Calculated properties

single Se atom on free-standing 1L h-BN with a 21.8° 5–7 tilt grain boundary and N–N bonds, TS geometry for translocation, relaxed defect not the same on both sides, one termed the upper side by HSE06-D3(BJ) on r2SCAN+rVV10 geometries (remark: bonds of the sheet break open; the gap may be that of the cell's other boundary) → theoretical gap between the filled and empty levels at Γ (in a periodic sheet of 96 atoms) 3.31 eV
one S atom on free-standing pristine monolayer 1H-WSe2, where it lands by HSE06-D3(BJ) on r2SCAN+rVV10 geometries → theoretical gap between the filled and empty levels at Γ (in a periodic sheet of 81 atoms) 1.99 eV